First-principles data

## gas-phase reaction [Cu(iPr-fmd)]2 → 2 Cu(iPr-fmd), iPr-fmd: N,N'-diisopropylformamidinato
ωB97M(2)//PBE0-D3(BJ) results
remark: not checked against measurements; the functionals disagree widely
dissociation enthalpy ΔH at 298 K: 492.0 kJ/mol

## monoclinic Hf<sub>0.5</sub>Zr<sub>0.5</sub>O<sub>2</sub> (P21/c) alloyed with La and W at 12.5% and 6.25% of the metal sites, respectively, fully relaxed, single Hf<sub>13</sub>Zr<sub>13</sub>La<sub>4</sub>W<sub>2</sub>O<sub>64</sub> SQS
r2SCAN+rVV10 results
remark: the monoclinic phase is strongly distorted; linear only in small fields
mean static dielectric constant at fixed strain: 32.9
minimum principal static dielectric constant (clamped, constant strain): 19.0
intermediate principal low-frequency dielectric constant at constant strain, ionic plus electronic: 29.5
maximum principal static dielectric constant, strain-clamped: 50.3

## gaseous GeF3Cl, name: chlorotrifluorogermane
ωB97M-V//ωB97X-D3(BJ) results
chlorine 3p content of the orbital vacated by vertical electron removal: 92 %
fluorine 2p content of the orbital vacated by vertical electron removal: 5 %
√⟨r²⟩ of the orbital emptied upon vertical ionization: 1.3 Å

## reaction of IrF<sub>6</sub> with HCOOH to form Ir(HCOO)F<sub>5</sub> and HF in the gas phase
transition-state theory with Eckart tunneling on ωB97M-V//ωB97X-D3(BJ) results
remark: this method missed its lab check on rates; strong spin-orbit coupling is left out
log10 of the bimolecular rate constant in cm³/(molecule·s) at 100 °C (high-pressure limit): -28.8
log10 of the bimolecular rate constant in cm³/(molecule·s) at 200 °C (high-pressure limit): -25.2
log10 of the bimolecular rate constant in cm³/(molecule·s) at 300 °C (high-pressure limit): -22.9
log10 of the bimolecular rate constant in cm³/(molecule·s) at 400 °C (high-pressure limit): -21.2